DFT results

revPBE run on KNaHI (P4mm) (remark: doubtful) finished: hole effective mass (harmonic mean over directions) = 5.671 m_0